Computed values

| Formula | Space group | System | Theory | Remark | Result | observed |
|---|---|---|---|---|---|---|
| Ta3B4 | Immm, No. 71 | Bi substituting for Ta (7-fold site), 1/15 substitution | HSE06 | - | D(E) averaged from about 0.4 eV below to about 0.4 eV above EF 0.232 states/eV per atom | - |
| Ba2MgAl2As4 | P-1, No. 2 | Na substituting for Mg, 1/4 substitution | r²SCAN+D3(BJ)-ATM | - | energy of substitution 0.7 eV | - |
| Cd2OS | I-42d, No. 122 | - | r2SCAN | - | heat of formation -1.0 eV/atom | - |
| Ta4Ru3Al | P4/mmm | (110) surface, 6.3 Å film | HSE06 | - | D(E) averaged from about 0.2 eV below to about 0.2 eV above EF 0.491 states/eV per atom | - |
| ScPd14Zn | P4/mmm, No. 123 | neutral missing Pd atom (site 5 of 5), 32-atom supercell, elemental reference states | r²SCAN+SOC | doubtful: it includes the strain energy of another functional's geometry | ΔEf 1.3 eV | - |
| SrIn2I4 | C2/m, No. 12 | (100) face, d_slab = 6.1 Å | r2SCAN | - | surface energy γ 0.1 J/m² | - |
| rock-salt CrN | Fm-3m | Pt substituting for Cr, 1 in 16 | HSE06 | not the ground state | D(E) averaged from about 0.4 eV below to about 0.4 eV above EF 0.072 states/eV per atom; spin polarisation in the vicinity of the Fermi level 32.18 %; total magnetic moment per cell 45.91 μ_B; largest on-site spin moment 2.753 μ_B | - |
| Zr6PdIn | I4/mmm | (100) surface, 6.6 Å film | HSE12s | - | calculated energy band gap 0.0 eV | - |
| Mo3VSe7Te | Cm, No. 8 | - | r²SCAN+D3(BJ) | - | D(E) averaged from about 0.4 eV below to about 0.4 eV above EF 0.409 states/eV per atom | - |
| BaRu2O6 | P-31m | (11-20) surface, 5.3 Å film | PBEsol+DMFT | - | maximum dynamically screened moment of a d shell in the paramagnetic state 0.179 μ_B; instantaneous d-shell moment (maximum over sites) 1.538 μ_B | - |
| Zr6O11 | Pmm2, No. 25 | Nb substituting for Zr (site 3 of 6), x_Nb = 8.33% | PBEsol | - | total magnetic moment per cell 0.981 μ_B; largest on-site spin moment 0.484 μ_B | - |
| GeBi2Te4 | R-3m, No. 166 | Y substituting for Bi, x_Y = 12.5% | LDA | - | calculated largest spacing between adjacent energy levels near the Fermi level 0.808 eV; calculated ε(lowest unoccupied) − ε(highest occupied) 0.808 eV | undoped GeBi2Te4 (R-3m): band gap = 0.18 eV |
| ferropseudobrookite (FeTi2O5) | - | neutral O self-interstitial, simulation box of 48 atoms | LDA+U | - | total magnetic moment per cell 26 μ_B; largest on-site spin moment 4.067 μ_B | - |
| Ba2P | Cmce, No. 64 | Sr substituting for Ba, 1/16 substitution | PET-OMAD-S (machine-learned potential) | - | energy of substitution 0.0 eV | - |
| LaRu2SiAs | I4mm | neutral Si vacancy, 25-atom cell | PBEsol | - | D(E) averaged from about 0.4 eV below to about 0.4 eV above EF 0.632 states/eV per atom | - |
| Ca2BiSb | R3m, No. 160 | - | PBEsol | - | D(E) averaged from about 0.2 eV below to about 0.2 eV above EF 0.199 states/eV per atom; average electron speed at the Fermi level 2.901 10⁵ m/s; Hill shear modulus 14.69 GPa; Young's modulus (Voigt–Reuss–Hill average) 38.69 GPa; elastic stiffness c11 56.67 GPa; elastic stiffness c12 33.33 GPa | - |
| W2V2S7Se | P3m1 | neutral V vacancy (next to 6 S), 36-atom cell | rVV10 | doubtful | spin polarisation in the vicinity of the Fermi level -6.99 %; total magnetic moment per cell 3.101 μ_B | - |
| La6PS5 | C2/m, No. 12 | (010) face, d_slab = 12.4 Å | r²SCAN+SOC | - | work function φ 2.0 eV | - |
| Sc3NiZn2 | P4/mmm, No. 123 | - | r2SCAN | - | cell volume per atom 17 A^3/atom | - |
| ordered inverse spinel Mg2TiO4 | - | Mo substituting for Ti, 1/4 substitution | M06-2X | doubtful | calculated largest spacing between adjacent energy levels near the Fermi level 5.657 eV | - |
| Cd4Hg3S5Se2 | Cm, No. 8 | As substituting for S (site 4 of 5), 1/15 substitution | PBEsol | - | energy of substitution 1.5 eV | - |
| Sc5ZrN6 | C2/m, No. 12 | (010) face, d_slab = 14.3 Å | PBEsol | - | work function φ 2.4 eV | - |
| YLuO3 | Pnma | - | LDA | doubtful: it includes the strain energy of another functional's geometry | heat of formation -3.8 eV/atom | - |
| Ti4InC2P | P-6m2, No. 187 | (11-20) face, d_slab = 7.8 Å | r2SCAN | - | work function φ 3.8 eV | - |
| La2Pd3AuAs4 | P-4m2 | neutral La vacancy, 30-atom cell, from the pure elements | optPBE-vdW | doubtful: it includes the strain energy of another functional's geometry | ΔEf 4.1 eV | - |
| Sc6Ru5Sn | Immm, No. 71 | (001) face, d_slab = 13.5 Å | HSEsol | - | calculated energy band gap 0.0 eV | - |
| Nb2MoCN2 | P3m1, No. 156 | neutral N-on-C antisite, 24-atom supercell, elemental reference states | MACE-MPA-0 (machine-learned potential) | - | ΔEf -1.8 eV | - |
| Sc4PtAu2Zn | R-3m, No. 166 | (11-20) face, d_slab = 9.4 Å | r2SCAN | - | work function φ 3.7 eV | - |
| rutile-type RuO2 | - | - | r2SCAN | - | length of lattice vector a 4.479 Å; lattice parameter c 3.108 Å | a = 4.51, c = 3.11 Å (tetragonal) |
| EuHg3 | P63/mmc, No. 194 | - | HSE06 | not the ground state; doubtful: it includes the strain energy of another functional's geometry | heat of formation -0.4 eV/atom | - |
| Zr3TiWSi3 | P-6c2, No. 188 | neutral Si self-interstitial, simulation box of 32 atoms | r2SCAN | - | maximum atomic displacement in the host lattice 0.135 Å | - |
| CaCuBi | F-43m, No. 216 | - | PBEsol+D3(BJ) | - | calculated energy band gap 0.0 eV | - |